formula	symmetry	case	method	first bright exciton energy (based on the HSE06 gap) [eV]
ScGaO3	P6_3cm	gap: HSE06	the Bethe-Salpeter equation (on r2SCAN's bands, from HSE06's gap)	4.91
CaFe2O4-type strontium indium oxide	-	gap: HSE06	the Bethe-Salpeter equation (on r2SCAN's bands, from HSE06's gap)	3.54
wurtzite-derived zinc silicon nitride	-	gap: HSE06	the Bethe-Salpeter equation (on r2SCAN's bands, from HSE06's gap)	4.98
calcium diazide	Fddd	gap: HSE06	the Bethe-Salpeter equation (on r2SCAN's bands, from HSE06's gap)	4.44